Computed values

* Ca2HfZrO6 (#14): DFT (r2SCAN) percent change of axes for 1 percent of volume (a) 0.36, percent change of axes for 1 percent of volume (b) 0.28, percent change of axes for 1 percent of volume (c) 0.36
* Sr2ZnS3 (#62): DFT (r2SCAN) percent change of axes for 1 percent of volume (a) 0.38, percent change of axes for 1 percent of volume (b) 0.29, percent change of axes for 1 percent of volume (c) 0.34
* orthorhombic iron tetraboride: DFT (r2SCAN) percent change of axes for 1 percent of volume (a) 0.44, percent change of axes for 1 percent of volume (b) 0.20, percent change of axes for 1 percent of volume (c) 0.36
* Ti2AlC MAX phase: DFT (r2SCAN) percent change of axes for 1 percent of volume (a) 0.32, percent change of axes for 1 percent of volume (c) 0.36
* BaAu2O4 (#88): DFT (r2SCAN) percent change of axes for 1 percent of volume (a) 0.47, percent change of axes for 1 percent of volume (c) 0.07
* B19 WIr (Pmma): DFT (r2SCAN) percent change of axes for 1 percent of volume (a) 0.31, percent change of axes for 1 percent of volume (b) 0.34, percent change of axes for 1 percent of volume (c) 0.36
* CuAu-ordered InGaSb2: r²SCAN+rVV10 percent change of axes for 1 percent of volume (a) 0.34, percent change of axes for 1 percent of volume (c) 0.31
* Mn2CoGa (#44): DFT (r2SCAN) percent change of axes for 1 percent of volume (a) 0.26, percent change of axes for 1 percent of volume (b) 0.36, percent change of axes for 1 percent of volume (c) 0.38
* Nb5Se4 (#87): DFT (r2SCAN) percent change of axes for 1 percent of volume (a) 0.33, percent change of axes for 1 percent of volume (c) 0.34
* CsLi2(NH2)3 (#63): r²SCAN+rVV10 percent change of axes for 1 percent of volume (a) 0.34, percent change of axes for 1 percent of volume (b) 0.41, percent change of axes for 1 percent of volume (c) 0.25
* ZrIr (#63): DFT (r2SCAN) percent change of axes for 1 percent of volume (a) 0.38, percent change of axes for 1 percent of volume (b) 0.38, percent change of axes for 1 percent of volume (c) 0.25
* eta-Cu2In: DFT (r2SCAN) percent change of axes for 1 percent of volume (a) 0.32, percent change of axes for 1 percent of volume (c) 0.36
* YbCuAl2 (R-3m): DFT (r2SCAN) percent change of axes for 1 percent of volume (a) 0.36, percent change of axes for 1 percent of volume (c) 0.28
* BaGa2Se4 (Cccm): r²SCAN+rVV10 percent change of axes for 1 percent of volume (a) 0.20, percent change of axes for 1 percent of volume (b) 0.39, percent change of axes for 1 percent of volume (c) 0.41
* CaIr2O6 (#162): DFT (r2SCAN) percent change of axes for 1 percent of volume (a) 0.11, percent change of axes for 1 percent of volume (c) 0.79
* Sr2Cu2O5 (#55): DFT (r2SCAN) percent change of axes for 1 percent of volume (a) 0.40, percent change of axes for 1 percent of volume (b) 0.40, percent change of axes for 1 percent of volume (c) 0.20
* CdIn2GeAs4 (#121): r²SCAN+rVV10 percent change of axes for 1 percent of volume (a) 0.32, percent change of axes for 1 percent of volume (c) 0.36
* Ca3SiO (#74): DFT (r2SCAN) percent change of axes for 1 percent of volume (a) 0.33, percent change of axes for 1 percent of volume (b) 0.33, percent change of axes for 1 percent of volume (c) 0.34
* Cu2GaBS4 (#82): DFT (r2SCAN) percent change of axes for 1 percent of volume (a) 0.35, percent change of axes for 1 percent of volume (c) 0.29
* cesium nickel bromide (CsNiBr3) (#194): r²SCAN+U+rVV10 percent change of axes for 1 percent of volume (a) 0.37, percent change of axes for 1 percent of volume (c) 0.25
* La2BiO2 (#139): DFT (r2SCAN) percent change of axes for 1 percent of volume (a) 0.28, percent change of axes for 1 percent of volume (c) 0.45
* MnFeF5·2H2O (Imma): r²SCAN+U percent change of axes for 1 percent of volume (a) 0.11, percent change of axes for 1 percent of volume (b) 0.32, percent change of axes for 1 percent of volume (c) 0.57
* Ca5V3O12(O2) (#176): DFT (r2SCAN) (remark: In frozen waves, with the same functional and other k-points, the mode nearest to the one at 48 cm⁻¹ lies at 76, so that frequency is doubtful; In frozen waves, with the same functional and other k-points, the mode nearest to the one at 318 cm⁻¹ lies at 299, so that frequency is doubtful) percent change of axes for 1 percent of volume (a) 0.53, percent change of axes for 1 percent of volume (c) -0.06
* FeSb2O6 (P42/mnm): r²SCAN+U percent change of axes for 1 percent of volume (a) 0.40, percent change of axes for 1 percent of volume (c) 0.20
* neodymium orthoantimonate (NdSbO4) (#14): DFT (r2SCAN) percent change of axes for 1 percent of volume (a) 0.50, percent change of axes for 1 percent of volume (b) 0.23, percent change of axes for 1 percent of volume (c) 0.29
* Fe2Ni (#63): DFT (r2SCAN) percent change of axes for 1 percent of volume (a) 0.30, percent change of axes for 1 percent of volume (b) 0.41, percent change of axes for 1 percent of volume (c) 0.28
* Sr3Cu2Fe2O5Se2 (I4/mmm): DFT (r2SCAN) percent change of axes for 1 percent of volume (a) 0.22, percent change of axes for 1 percent of volume (c) 0.57
* tetragonal zircon bismuth vanadate: DFT (r2SCAN) percent change of axes for 1 percent of volume (a) 0.43, percent change of axes for 1 percent of volume (c) 0.14
* Mg3ZnO4 (R-3m): DFT (r2SCAN) percent change of axes for 1 percent of volume (a) 0.34, percent change of axes for 1 percent of volume (c) 0.33
* Tl2TiO3 (#62): DFT (r2SCAN) percent change of axes for 1 percent of volume (a) 0.36, percent change of axes for 1 percent of volume (b) 0.27, percent change of axes for 1 percent of volume (c) 0.38
* BaYCuS3 (#63): DFT (r2SCAN) percent change of axes for 1 percent of volume (a) 0.27, percent change of axes for 1 percent of volume (b) 0.42, percent change of axes for 1 percent of volume (c) 0.31
* YMn2Ge2 (#139): DFT (r2SCAN) percent change of axes for 1 percent of volume (a) 0.33, percent change of axes for 1 percent of volume (c) 0.33